Simulation summary

Compound	Space group	System	Method	Remark	Result
SrAgZn	P-62m	-	LDA	-	DOS near EF (about ±0.4 eV) 0.620 states/eV per atom
MgCu3Ga2	P6_3/mmc	Ag(Mg), on 1 of 6 sublattice sites	r2SCAN+SOC	-	DOS near EF (about ±0.4 eV) 0.260 states/eV per atom
RhGa4Al	I4/mcm	-	HSE06	-	DOS near EF (about ±0.4 eV) 0.306 states/eV per atom
ordered Hf0.375Ti0.625N	R-3m	-	PBEsol	-	DOS near EF (about ±0.4 eV) 0.374 states/eV per atom
ordered Hf0.5Zr0.5N	P-6m2	Ta(Hf), dopant: Ta, 8.33%	HSE06	-	DOS near EF (about ±0.4 eV) 0.209 states/eV per atom
MgNiSi	P4/nmm	Si(Mg)^{×}, supercell of 48 atoms	MS-B86bl	-	DOS near EF (about ±0.4 eV) 0.480 states/eV per atom
SrPdAgGe2	I-4m2	Zn(Pd), on 1 of 5 sublattice sites	r2SCAN+rVV10	-	DOS near EF (about ±0.4 eV) 0.383 states/eV per atom
Nb2C	P-3m1	Ge substituting for Nb, 1 in 18	PBEsol	-	DOS near EF (about ±0.4 eV) 0.449 states/eV per atom
Sc2Ti2BiSb	I4mm	Sn(Sb), on 1 of 5 sublattice sites	SG4	-	DOS near EF (about ±0.4 eV) 1.127 states/eV per atom
Th3P4-type Np3As4	I-43d	Ti substituting for Np, 8.33% Ti	r2SCAN+SOC	-	DOS near EF (about ±0.4 eV) 0.755 states/eV per atom; net spin magnetic moment per cell 32.06 μ_B; maximum local spin moment 3.151 μ_B; largest absolute orbital contribution to an atom's magnetic moment 1.688 μ_B
Fe11Si5	Pm-3m	Ni(Fe) (next to 3 Fe and 5 Si), on 1 of 22 sublattice sites	mBEEF	-	DOS near EF (about ±0.4 eV) 0.484 states/eV per atom; degree of spin polarisation around EF 44.64 %; net spin magnetic moment per cell 26.04 μ_B; maximum local spin moment 2.839 μ_B
Ta3Mo5	Im-3m	V(Ta)^{×}, supercell of 32 atoms	PBEsol	-	DOS near EF (about ±0.4 eV) 0.715 states/eV per atom
Ta2NbWCo8	P3m1	V(Co)^{×} (site 1 of 4), supercell of 36 atoms	r²SCAN	-	DOS near EF (about ±0.4 eV) 1.157 states/eV per atom; degree of spin polarisation around EF -22.40 %; net spin magnetic moment per cell 37.49 μ_B; maximum local spin moment 1.802 μ_B
Ti3Al7	P-1	Sn substituting for Al (site 3 of 4), 1 in 21	PBEsol	-	DOS near EF (about ±0.4 eV) 0.488 states/eV per atom
Y3Cu8Ga	Cm	Ag(Cu) (site 2 of 4), on 1 of 24 sublattice sites	HSE06	-	DOS near EF (about ±0.4 eV) 0.424 states/eV per atom
Sc2Pd2Ge3	P21/m	neutral Ge-on-Pd antisite, 28-atom cell	HSE06	-	DOS near EF (about ±0.4 eV) 0.328 states/eV per atom
SnGe2	Cm	-	r2SCAN+SOC	-	DOS near EF (about ±0.4 eV) 0.083 states/eV per atom
L12-ordered Fe3Pt	-	Ir(Pt), on 1 of 8 sublattice sites	HSE12s	-	DOS near EF (about ±0.4 eV) 0.403 states/eV per atom; degree of spin polarisation around EF -49.78 %; net spin magnetic moment per cell 79.61 μ_B; maximum local spin moment 3.421 μ_B
SrMg2Rh2	I4/mmm	-	HSE12s	-	DOS near EF (about ±0.4 eV) 0.308 states/eV per atom; Voigt–Reuss–Hill shear modulus 28.43 GPa; VRH-averaged elastic modulus E 75.06 GPa; C11 106.7 GPa; C12 33.32 GPa; C13 60.61 GPa
La6Pd9Au3Si2Sb10	C222	closely spaced impurity pair	optB88-vdW	-	DOS near EF (about ±0.4 eV) 0.373 states/eV per atom
TaNb2Mo2Si10	Fmmm	neutral Mo vacancy, 45-atom cell	HSE06	-	DOS near EF (about ±0.4 eV) 0.287 states/eV per atom
ordered W0.8Mo0.2GeSi	Cm	W(Si)^{×} (site 4 of 5), supercell of 30 atoms	rev-vdW-DF2	-	DOS near EF (about ±0.4 eV) 0.295 states/eV per atom
Ta8V	I4/mmm	Hf(Ta) (14-fold site), on 1 of 24 sublattice sites	HSE06	-	DOS near EF (about ±0.4 eV) 1.174 states/eV per atom
LaCuO3	Imma	Zn(Cu), on 1 of 8 sublattice sites	HSE06	doubtful: the cells may differ in a second way, such as a distortion that only some of them made, so their differences needn't come from the stated change	DOS near EF (about ±0.4 eV) 0.146 states/eV per atom
La3Sb	Pm-3m	Sb(i)^{×}, supercell of 32 atoms	HSE06	-	DOS near EF (about ±0.4 eV) 0.856 states/eV per atom
Sc8Ge3BiTe4	R-3m	-	HSE06	-	DOS near EF (about ±0.4 eV) 0.194 states/eV per atom
CoAg3Ti4	C222	-	r²SCAN	-	DOS near EF (about ±0.4 eV) 1.149 states/eV per atom
GeCr2VS6	R3	-	r²SCAN	-	DOS near EF (about ±0.4 eV) 0.259 states/eV per atom; degree of spin polarisation around EF 37.00 %; maximum local spin moment 2.945 μ_B
CrPd3Au2	C2/m	W(Cr), on 1 of 6 sublattice sites	BEEF-vdW	not the ground state	DOS near EF (about ±0.4 eV) 0.711 states/eV per atom; degree of spin polarisation around EF 39.58 %; net spin magnetic moment per cell 18.19 μ_B; maximum local spin moment 3.255 μ_B
NdGa6	P4/nbm	-	MGGAC	-	DOS near EF (about ±0.4 eV) 0.581 states/eV per atom; degree of spin polarisation around EF 59.05 %; maximum local spin moment 3.155 μ_B
Hf3TaSe8	P-3m1	Ta(Hf)^{×} (site 2 of 2), supercell of 36 atoms	MN15-L	-	DOS near EF (about ±0.4 eV) 0.313 states/eV per atom
Fe2CoPt7Ni4	P4mm	Cu(Ni) (site 3 of 4), dopant: Cu, 25%	HSE06	-	DOS near EF (about ±0.4 eV) 0.389 states/eV per atom; degree of spin polarisation around EF -41.31 %; net spin magnetic moment per cell 15.05 μ_B; maximum local spin moment 3.572 μ_B